Pca2₁ Hf₀.₅Zr₀.₅O₂ with 12.5% Tm on cation sites, compensated by vacancies on 3.12% of O sites, zero pressure, one Hf₁₄Zr₁₄Tm₄O₆₂ SQS; LDA (remark: not checked against measurements); Hill bulk modulus 225 GPa; Hill shear modulus 91 GPa
one Co adatom on the Ir(111) surface biaxially compressed by 3%; RPBE (remark: not checked against measurements); hopping diffusion barrier in the easiest direction 0.162 eV
β-Si3N4(0001) with 6.0 NH2 and 6.0 NH per nm², reaction N-GaMe2* + NH3 + NH3 → N-GaMe(NH2)* + CH4 + NH3 (co-reactant's ligand exchange; following N-H* + GaMe3 → N-GaMe2* + CH4; the grafted Ga is bonded to one N and one NH2 of the surface), 1.50 nm² cell; r2SCAN+rVV10; lower bound on the transition state's imaginary frequency 1101 cm-1
ordered Hf₀.₅Zr₀.₅O₂ (Cmmm), La dopant on a Zr site; r2SCAN; Bader charge of the La atom (defect charge +1) 2.17 e